DFT results

Calculations on the reaction AlH3(N(CH3)3)* → AlH2(N(CH3)3)* + H* on Al/Co-terminated CoAl(110) precovered with 6.6 Cl per nm² (0.91 nm² cell) with RPBE//rev-vdW-DF2 (remark: the layer rearranges into a higher form than its reference, and a lower one may exist) yield an intrinsic activation energy of the surface step, from the adsorbed reactant of 0.07 eV, an apparent activation barrier, referenced to the gas-phase reactant of -1.46 eV and a transition-state energy relative to that on the clean surface, both referenced to the gas phase of 0.98 eV.

With r2SCAN meta-GGA, we obtain for an O atom (bonded to 2 In and 1 Zn; 3.70 Å from the defect) at an O vacancy holding one H (charge +1; as H on metal; the missing O was bonded to 3 In and 1 Zn; nearest metals In at 2.1 Å, In at 2.2 Å, In at 2.6 Å, Zn at 3.3 Å and In at 3.4 Å) in In-Zn-O in the amorphous phase (In:Zn at. ratio 5:1) (remark: not checked against measurements; a learned potential made the glass; without the cell's charged background, about 0.2 eV higher per unit of positive charge; with the core hole its sign may differ) a ΔE_B(O 1s, initial state) with respect to the pristine-film O average of 0.21 eV and an initial-state O 1s core-level shift (CLS) from the same atom's binding energy in the pristine structure of -0.01 eV.

With harmonic transition-state theory on optB88-vdW//rev-vdW-DF2, we obtain for CH₃CH₂OH(ads) → CH₃CHOH(ads) + H(ads) on MeCp-covered Ir(111) (1.9 MeCp/nm²) (1.61 nm² cell) (remark: the same calculation in rev-vdW-DF2 missed its lab check on clean surfaces' barriers; any barrier to entering the layer is left out) a log₁₀ of the reaction probability per gas-surface collision at 300 °C, without blocking by the layer of -3.0.

Calculations on an N atom (bonded to 2 C and Hf) of intact adsorbed Hf(NEtMe)4 on clean NiSi(010) surface (indexed in Pnma with b as the shortest axis) (coverage 0.44 per nm²) with r2SCAN ΔSCF on r2SCAN+rVV10 geometries (remark: its lab check passed, but had no case like this; the thin slab distorts; the surface is metastable, as it has a lower form; a charge-transfer final state, so the main line may lie higher) yield a N 1s core-level binding energy relative to E_F (calibrated against one experimental peak) of 398.62 eV.

With r2SCAN meta-GGA, we obtain for amorphous HfO₂ with one added Ag atom (charge 0, mean over cells) (remark: a learned potential made the glass; charge or spin leaves the guest in some cells) a Q_Bader(Ag) at the saddle point of the migration path of 0.34 e, a transition-state total magnetic moment for migration of 1 Bohr magnetons, a closest-atom distance from Ag in the transition-state configuration for migration of 2.16 angstrom and a host strain energy at the saddle point of the hop of 2.63 eV.

Calculations on a perovskite cell of 8 BaTiO₃ units with co-substitution of 1 Ba by Ca and 1 Ti by Zr (one quasi-random cell, stress-free, space group R3m, pseudocubic axes a ≤ b ≤ c) with DFT-LDA (remark: the same calculation in PBEsol on the r2SCAN+rVV10 structure missed its lab check) yield a high-frequency dielectric constant along a of 5.86, a high-frequency dielectric constant along b of 5.86 and a high-frequency dielectric constant along c of 5.86.

With LAK on r2SCAN geometries, we obtain for an O atom (bonded to 2 In and 1 Ga at 1.83 to 2.16 Å) in In-Ga-O in the amorphous phase (In:Ga at. ratio 2:1) (defect-free, quenched sample 5) (remark: such values missed their lab check; a learned potential made the glass) a ¹⁷O quadrupole coupling constant (C_Q) of 4.89 MHz.

Calculations on a free-standing (110) slab of tetragonal (P42/nmc) Hf₀.₅Zr₀.₅O₂ with 6 cation layers (indexed on a 3.6 × 3.6 × 5.2 Å cell, Hf and Zr in alternate planes, with 2 × (O replaced by 2 F) on each face per 26 Å² cell) with one-shot HSE06 on r2SCAN+rVV10 orbitals and geometries (remark: not checked against measurements; the bare film is only metastable; it may have no barrier to the lower form; only metastable) yield an E_sub per substitution of 2 F for one O on the pristine slab, using HF and producing H₂O (negative when energetically favoured) of -2.599 eV and an ionisation potential shift relative to the clean slab (measured from the bulk valence band maximum, averaged over the two faces) of 0.16 eV.

Calculations on polar o-HfO₂ with 6.25% of the cations replaced by In and 1.56% of the O sites left vacant as compensation (clamped to the polar phase's (111) plane at +2% biaxial strain, in its own lowest orientation, one quasi-random Hf30In2O63 cell) with HSE06 on r2SCAN+rVV10 geometries (remark: not checked against measurements) yield an E_HOMO − E_HOMO(polar Pca2_1 film), anion-aligned of 0.00 eV and a lowest unoccupied level relative to that of the polar Pca21 film, aligned at the anions of 0.00 eV.

Calculations on a surface Ti atom (bonded to 3 N, and to 3 O of the adsorbate; 0.1 Å above the adsorbate-free surface's top heavy atom) beside reacted RuO4 (split into Ru (on Ti) and 4 × O (on Ti)) on bare TiN(111), ending in Ti (coverage 1.08 per nm²) with PBEsol ΔSCF on r2SCAN+rVV10 geometries (remark: its lab check passed, but had no case like this; other products may be lower) yield a Ti 2p3/2 chemical shift referenced to the substrate's own Ti 2p3/2 line of 0.52 eV.

With HSE06 on r2SCAN+rVV10 geometries, we obtain for Sc-doped wurtzite ZnO with Sc on 12.5% of cation sites and charge-compensating vacancies on 6.25% of cation sites (stress-free, one quasi-random Zn39Sc6O48 cell, uniform polarization reversal through the layered hexagonal structure) a calculated E_g (at the transition state) of 3.09 eV.

With r2SCAN meta-GGA, we obtain for an extra Ge atom in amorphous Ni55W45 (relaxed from the largest voids, mean over sites) (remark: a learned potential made the glass) a net Bader charge on Ge in the relaxed resting position of -0.19 e, a V_Bader(Ge) at the energy minimum of 13.9 Å3, an on-site magnetic moment of germanium in its relaxed configuration of 0 Bohr magnetons and a d_NN of Ge at its relaxed site of 2.34 angstrom.

With r2SCAN+rVV10, we obtain for the band of the antisymmetric C-H stretch of CH2 bonded to two C (mixed with the antisymmetric C-H stretch of CH2 bonded to C and Si; one mode per cell) at the reacting site before the step O-H* + O-Si(nPr)Cl2* → (O)2Si(nPr)Cl* + HCl (earlier: Si(nPr)Cl3 binds at O-H and loses Cl as HCl) on amorphous SiO2 with 4.1 OH per nm² (1.5 nm² cell) (remark: not checked against measurements; one small patch, and a learned potential made the glass) an infrared intensity per cell for polarization perpendicular to the surface of 4.9 km/mol.

Calculations on the gas-phase ion-pair formation e⁻ + PH2(NMe2) → PH2⁻ + NMe2⁺ (rearranged) + e⁻ with B2GP-PLYP-D3(BJ)//ωB97X-D3(BJ) (remark: not checked against measurements) yield a thermodynamic threshold energy at 0 K of 7.38 eV.

Calculations on SiGe (F-43m) at a substitutional Mn doping level of 3.7×10²⁰ cm⁻³ (Si-site dopant fraction x = 1.56%) (ordered alloy, periodic array of neutral dopants, at the undoped r2SCAN lattice, no spin-orbit coupling) with TASK on r2SCAN geometries (remark: not checked against measurements; its carriers are neither clearly free nor bound) yield a M_tot per dopant of 3.09 Bohr magnetons, a spin magnetic moment at the Mn site of 3.98 Bohr magnetons and a magnetization on the sites adjacent to Mn of -0.50 Bohr magnetons.

With r2SCAN+rVV10, we obtain for a loss peak (mostly the C-H stretch of CH2 bonded to C and N) in the infrared difference spectrum (after less before, reacting groups only, field normal to the surface, 20 cm-1 line width) of the step N-Hf(NH2)(NEtMe)2* + NH3 → N-Hf(NH2)2(NEtMe)* + HNEtMe (earlier: Hf(NEtMe)4 binds at N-H and loses NEtMe as HNEtMe, then NH3 replaces the grafted group's NEtMe with NH2, releasing HNEtMe) on β-Si₃N₄(0001) with 6.0 NH₂/nm² and 6.0 NH/nm² (1.5 nm² cell) (remark: such values missed their lab check in r2SCAN+rVV10; the product may have lower forms) a wave number (harmonic) of 3019 cm^-1.

Calculations on a free-standing (010) slab of polar orthorhombic (Pca21) ZrO₂ with 6 cation layers (polar axis c, 2×1 cell, bare, doped with 1 Al for Zr and 1 interstitial H per 54 Å² cell, dopants in the outermost cation layer) with r2SCAN+rVV10 (remark: not checked against measurements) yield an energy of solution of aluminum from corundum and H₂O, forming monoclinic ZrO₂ of -0.935 eV per Al and a vacuum-level step change ΔΔE_vac (doped minus undoped, dopant side minus opposite side) of -0.90 eV.

Calculations on an As vacancy near the interface of Al₂O₃ on As-terminated In₀.₅Ga₀.₅As(001) (1.1 Å into the In0.5Ga0.5As from interface 1, the upper As-terminated (001) face of In0.5Ga0.5As against Al2O3, at a site bonded to 1 Al + 1 Ga + 1 In) with HSE06 hybrid DFT (remark: one site in one model; one charge is only metastable; not converged with the cell's size; a charge may be bound only by the small cell; this method missed its lab check; includes rebonding) yield a vertical transition level relative to the valence band maximum of In₀.₅Ga₀.₅As, q = 0 → +1 of 0.77 eV, a reorganisation energy released in charge state +1 after vertical charge transition from 0 of 0.17 eV and a ΔQ (+1/0) of 4.5 amu^½ Å.

Calculations on interstitial H near the interface of HfSiO4 on Si(001) (3.7 Å into the Si from interface 1, the upper (001) face of Si against HfSiO4, bonded to 2 Si at charge +1, bonded to 1 Si at charge -1) with HSE06 hybrid DFT (remark: one site in one model; this method missed its lab check) yield a one third of the trace of the 29Si hyperfine tensor A, atom with the most spin, charge state 0 of -124.8 MHz.

Calculations on a complex of a Lu-for-Hf substitution and a Li interstitial in baddeleyite-type hafnium(IV) oxide (charge +1, spin 1/2, about C1 symmetry, nucleus: O with 3 Hf at 2.06 to 2.14 Å, 2.65 Å from the atom with the most spin) with HSE06 hybrid DFT yield an isotropic ¹⁷O hyperfine constant A_iso of -6.52 MHz, a ¹⁷O anisotropic HFCC A_aniso (A∥ = A_iso + 2A_aniso) of -9.70 MHz, an oxygen-17 quadrupole coupling constant (QCC) of 0.78 MHz, a η_Q of 0.67, a spin-up minus spin-down electron count in the atom's Voronoi cell of 0.054 electrons and a spin-up minus spin-down s occupation in the atom's PAW sphere of 0.001 electrons.

Calculations on a free-standing (110) film of 6 cation layers cut from rutile (P42/mnm) TiO2 (2×1 cell, bare, doped with 2 In for Ti and 1 O vacancy per 38 Å² cell, dopants in the second cation layer) with r2SCAN+rVV10 (remark: not checked against measurements) yield an average bond-vector change from doping in cation layer 1, counting from the doped side of 0.35 angstrom, an average bond-vector change from doping in cation layer 2, counting from the doped side of 0.38 angstrom, an average bond-vector change from doping in cation layer 3, counting from the doped side of 0.09 angstrom, an average bond-vector change from doping in cation layer 4, counting from the doped side of 0.05 angstrom, an average bond-vector change from doping in cation layer 5, counting from the doped side of 0.02 angstrom and an average bond-vector change from doping in cation layer 6, counting from the doped side of 0.01 angstrom.

With ωB97M-V/SMD//B3LYP-D4, we obtain for the aqueous cleavage of the Si-N bond of Si(NH2)3-NH2 (a cluster model of silicon nitride) by water (2 further explicit waters, in pure water, associative path) (remark: this method missed its lab check; ωB97M-V's Si-N barriers are far below those from measured etch rates) a gas-phase electronic contribution to ΔG‡ at 25 °C of 13.6 kJ/mol, a continuum solvation contribution to ΔG‡ at 25 °C of 11.9 kJ/mol, a zero-point vibrational energy (ZPVE) contribution to the Gibbs energy of activation at 25 °C of 9.8 kJ/mol, a thermal enthalpy contribution to ΔG‡ at 25 °C of -3.7 kJ/mol and an entropic component of the activation free energy (−TΔS, 25 °C) of 48.3 kJ/mol.

Calculations on a Pd-for-Zr substitution in monoclinic zirconium(IV) oxide in P2₁/c (net spin 1 μB at charge -1 and 0 μB at charge -2, in a metastable form at charge -1) with r2SCAN meta-GGA (remark: the carrier changes its orbital on the way; such barriers missed their lab check, and real ones can be far lower) yield a Marcus activation energy for electron capture by the defect in charge state -1 of 0.59 eV.

Calculations on a complex of a Li-for-Ga substitution and a Mn-for-Ga substitution in α-gallium mononitride (charge -2, spin 2, about Cs symmetry, nucleus: Mn with 4 N at 1.85 to 2.04 Å, part of the defect and with the most spin) with PBEsol on HSE06 geometries yield a spin-up minus spin-down electron count in the atom's Voronoi cell of 3.569 electrons.

Calculations on an isolated 0.22 nm thick (110) slab of Ru₂Al₃ in I4/mmm (1 atomic layer) with r2SCAN meta-GGA (remark: not checked against measurements; magnetic here, unlike the bulk, perhaps spuriously) yield an E − E_bulk per atom at 0 K of 1.670 eV/atom and an energy relative to bulk, normalised to the nominal surface area (T = 0 K) of 2.15 J m⁻².

With r2SCAN + harmonic transition-state theory, we obtain for a silicon dangling bond with two O back-bonds and one Si back-bond near the SiO₂/Si(111) interface (1.4 Å into the amorphous SiO2 from interface 1, total charge 0, reaction: Si• + NH3 → Si-NH2 + H) (remark: one path at one site in one model; the bonds that change differ from those named; the released atom ends up bonded, not free; only one step of a longer route, starting from an intermediate; only H's modes are counted; no tunnelling; not checked against measurements) a KIE (k_H/k_D) of the reverse reaction at 125 °C of 2.0 and a KIE (k_H/k_D) of the reverse reaction at 400 °C of 1.6.

Calculations on an O atom (bonded to 3 Ga; 2.80 Å from the defect) at an O vacancy (charge 0; the missing O was bonded to 2 Ga and 1 Zn; nearest metals Ga at 1.2 Å, Ga at 1.6 Å, Zn at 2.5 Å, Ga at 3.1 Å and Ga at 3.3 Å) in Ga-Zn-O in the amorphous phase (Ga:Zn at. ratio 5:1) with r2SCAN meta-GGA (remark: such values missed their lab check; a learned potential made the glass) yield a ¹⁷O quadrupole coupling constant (C_Q) of 6.27 MHz and an asymmetry parameter η of the electric field gradient tensor of 0.27.

Calculations on a Zn atom (neighbours O at 1.92, 1.97 and 1.98 Å; H at 1.66 Å; nearest metal Zn at 2.52 Å; 1.66 Å from the defect) at interstitial H (charge -1; as H on metal; nearest metals Zn at 1.7 Å, Zn at 1.7 Å, Ga at 2.9 Å, Zn at 3.2 Å and Zn at 3.2 Å) in Ga-Zn-O in the amorphous phase (Ga:Zn at. ratio 1:5) with r2SCAN meta-GGA (remark: such values missed their lab check; a learned potential made the glass; usually not the lowest form at this charge) yield a QCC C_Q for Zn-67 of -15.0 MHz and an asymmetry parameter η of the electric field gradient tensor of 0.79.

With DFT (PBEsol), we obtain for H diffusion along the coincidence interface of Cu(111) with C-terminated 3C-SiC(-1-1-1) (matched at 13:9 surface cells, rotated by 13.9°, SiC strained by -1.4% and -1.4%) (remark: the same calculation in r2SCAN missed its lab check; an idealized interface) an E_seg relative to the most stable bulk Cu site (negative = bound) of -0.20 eV.

With HSE06 hybrid DFT, we obtain for an O vacancy with added 2 F near the interface of Al2O3 on 4H-SiC(0001) (0.8 Å into the amorphous Al2O3 from interface 1, the Si face, (0001), of 4H-SiC against Al2O3) (remark: one site in one model; a lower structure may be missing; includes a wider rearrangement of the stack; not checked against measurements) a binding energy (positive if bound) relative to 2 free F atoms (Fermi level at the VBM of 4H-SiC) of 8.49 eV.

Calculations on an O atom (neighbours In at 2.18 Å (which has 5 O), In at 2.22 Å (5 O), In at 2.26 Å (6 O), In at 2.27 Å (5 O)) in amorphous InGaZnO₄ cooled from the melt at 270 K/ps (defect-free, quenched sample 8, 1 eV broadening, energy scale calibrated to ZnO's measured peak) with LAK with a full core hole on r2SCAN geometries (remark: such values missed their lab check; a learned potential made the glass) yield an O K-edge absorption onset at a cross section of 0.25 Mb of 531.30 eV, a center of gravity of the O K-edge absorption from 528 to 548 eV of 538.06 eV, a position of the 1st of 3 absorption peaks at the O K edge of 533.1 eV, a position of the 2nd of 3 oxygen K-edge absorption peaks of 537.2 eV and a photon energy at the 3rd of 3 O K-edge absorption maxima of 547.3 eV.

With RPBE//rev-vdW-DF2, we obtain for Co(iPr-dad)2 adsorbed on Co/Si-terminated CoSi(100) precovered with 3.8 I per nm² (1.56 nm² cell, iPr-dad: 1,4-diisopropyl-1,4-diazabutadiene) (remark: the same calculation in rev-vdW-DF2 missed its lab check on clean surfaces; the search may have missed a lower arrangement of the layer) an adsorption energy E_ads (negative = bound) of 0.68 eV.